- LiAgTaNbO6 (space group R3): PW91 (remark: doubtful: it includes the strain energy of another functional's geometry) energy of formation -2.3 eV/atom
- monoclinic NiVP₂S₆ (space group C2): rVV10 largest spin moment on one atom 2.094 μB
- orthorhombic WSeO₆ (space group Pmma): GGA-PBEsol density of states within about 0.4 eV of the Fermi level 0.381 states/eV per atom
- Hf4AuAgAl6 (space group C2/m), -1% biaxial strain in the (001) plane: MACE-MPA-0 (machine-learned potential) volume 17 Å³/atom
- trigonal Bi₅AsSe₃Te₃ (space group P3m1): r²SCAN+rVV10 volume 31 Å³/atom
- tetragonal InLi₂Sb (space group P4/mmm), (001) in-plane biaxial strain of +2.4%: SCAN density of states within about 0.2 eV of the Fermi level 0.284 states/eV per atom
- monoclinic AlFe₃Mo₃Ge (space group Pm): GGA-PBEsol density of states within about 0.2 eV of the Fermi level 0.827 states/eV per atom, spin polarisation near the Fermi level -4.14 %, largest spin moment on one atom 2.157 μB
- monoclinic ZrCl₄ (space group P2/c), (001) in-plane biaxial strain of -2.4%: PBE+D3(BJ) lowest optical phonon at the zone centre (negative if imaginary) 51.64 cm⁻¹, mean electronic relative permittivity 3.494, long-wavelength refractive index (mean over directions) 1.869